Computed values

| Formula | Case | Functional | Remark | Result |
|---|---|---|---|---|
| α-cristobalite SiO2(101) surface with 2.4 OSi(CH3)3 and 2.4 OH groups per nm² | Cl atom (bonded to Al; one of 2 alike) of intact adsorbed AlMeCl2, θ = 0.61 nm⁻² | PBEsol ΔSCF on r²SCAN+rVV10 geometries | its lab check passed, but had no case like this; one of several forms of this termination | core-level Cl 2p3/2 binding energy (from the vacuum level of the adsorbate-free surface, calibrated to one measured line) 203.61 eV |
| clean (0001) surface of cobalt | Cl atom (in Cl4W; bonded to W) of the adsorbed product of the step WCl5 → WCl4* + Cl*, θ = 1.19 nm⁻² | PBEsol ΔSCF on r²SCAN+rVV10 geometries | its lab check passed, but had no case like this; the program warned about the relaxation's electronic state; the product may have lower forms | core-level Cl 2p3/2 binding energy (from the Fermi level, calibrated to one measured line) 198.29 eV |
| bare monoclinic ZrO2(-111) | Cl atom (in Cl3Ge; bonded to Ge) of reacted GeCl4 (split into Cl3Ge (on O and Zr) and Cl (on Zr)), coverage 0.75 per nm² | r²SCAN ΔSCF on r²SCAN+rVV10 geometries | its lab check passed, but had no case like this; other products may be lower | core-level Cl 2p3/2 binding energy (from the vacuum level of the adsorbate-free surface, calibrated to one measured line) 205.48 eV |
| β-Si3N4(0001) with 6.0 OH and 6.0 NH per nm² | Cl atom (bonded to Al; accepting an H bond from O; one of 3 alike) of intact adsorbed AlCl3, coverage 0.67 per nm² | HSE06 ΔSCF on r²SCAN+rVV10 geometries | its lab check passed, but had no case like this; the surface is metastable, as it has a lower form; a bond of the surface opens | core-level Cl 2p3/2 binding energy (from the vacuum level of the adsorbate-free surface, calibrated to one measured line) 204.65 eV |
| bare θ-TaN(0001), ending in Ta | Cl atom (bonded to 3 Ta of the surface) of reacted SiMe3Cl (split into C2H6Si (on Ta), CH3 (on Ta) and Cl (on Ta)), θ = 1.12 nm⁻² | r²SCAN ΔSCF on r²SCAN+rVV10 geometries | its lab check passed, but had no case like this; the surface is metastable, as it has a lower form; other products may be lower | core-level Cl 2p3/2 binding energy (from the Fermi level, calibrated to one measured line) 199.70 eV |
| hydroxylated wurtzite ZnO(0001), with 5.6 bridging OH per nm² | Cl atom (bonded to Zn of the surface) of reacted Si2Cl6 (split into Cl5Si2 (on O) and Cl (on Zn)), coverage 0.92 per nm² | HSE06 ΔSCF on r²SCAN+rVV10 geometries | its lab check passed, but had no case like this; the slab has an unscreened polarization field; the slab's own field lowers the top's lines by roughly 0.2 eV against the substrate's; other products may be lower | core-level Cl 2p3/2 binding energy (from the vacuum level of the adsorbate-free surface, calibrated to one measured line) 201.45 eV |
| hydroxylated m-HfO2(001) at a bridging OH coverage of 7.6 nm⁻² | Cl atom (bonded to Cl) of intact adsorbed Cl2, θ = 0.95 nm⁻² | r²SCAN ΔSCF on r²SCAN+rVV10 geometries | its lab check passed, but had no case like this; less sure, as electrons probably drifted into a level that the hole pulls down | core-level Cl 2p3/2 binding energy (from the vacuum level of the adsorbate-free surface, calibrated to one measured line) 204.63 eV |
| Al2O3 (amorphous, bare surface) | Cl atom (bonded to Ti; Cl-Ti 2.24 Å) of intact adsorbed TiCl4, θ = 0.90 nm⁻² | HSE06 ΔSCF on r²SCAN+rVV10 geometries | its lab check passed, but had no case like this; one small patch, and a learned potential made the glass; at best metastable, as a reacted form is lower | core-level Cl 2p3/2 binding energy (from the vacuum level of the adsorbate-free surface, calibrated to one measured line) 204.79 eV |